Computed values

compound & symmetry & case & method & remark & result \\
\hline
orthorhombic Al4AuPdY2 & Amm2, no. 38 & - & PBEsol & - & density of states within about 0.2 eV of the Fermi level 0.259 states/eV per atom; shear modulus (Hill average) 63.40 GPa; Young's modulus (Hill average) 158.1 GPa; Poisson's ratio (Hill average) 0.247; longitudinal speed of sound in a polycrystal 5.375 km/s; transverse speed of sound in a polycrystal 3.117 km/s \\
hexagonal Ca3Ga3Ge2Pd & P-62m, no. 189 & (10-10)-oriented surface, 17.9 Å thick film & WC & - & density of states within about 0.2 eV of the Fermi level 0.473 states/eV per atom \\
tetragonal Cu4MoPt5 & P4/mmm, no. 123 & (110)-oriented surface, 5.8 Å thick film & vdW-DF2 & - & density of states within about 0.2 eV of the Fermi level 0.832 states/eV per atom \\
Mn2NiAl3 & P4/mmm & (101) surface, 8.0 Å film & optB86b-vdW & - & density of states within about 0.2 eV of the Fermi level 0.601 states/eV per atom; spin polarisation near the Fermi level -7.90 %; largest spin moment on one atom 3.467 μB \\
tetragonal AlCo2W & P4/mmm, no. 123 & (110)-oriented surface, 3.8 Å thick film & WC & - & density of states within about 0.2 eV of the Fermi level 0.979 states/eV per atom \\
tetragonal Ni5Pt & P4/mmm, no. 123 & (101)-oriented surface, 12.5 Å thick film & HSE06 & doubtful: the cells may be in different spin or electronic states, so their differences needn't come from the stated change & density of states within about 0.2 eV of the Fermi level 0.277 states/eV per atom; spin polarisation near the Fermi level -17.22 %; largest spin moment on one atom 1.203 μB \\
Hf4ZrCu & P4/mmm & (110) surface, 8.8 Å film & r2SCAN & - & density of states within about 0.2 eV of the Fermi level 1.135 states/eV per atom \\
orthorhombic CGeTi3 & Cmcm, no. 63 & (110)-oriented surface, 9.1 Å thick film & PBEsol & - & density of states within about 0.2 eV of the Fermi level 0.837 states/eV per atom \\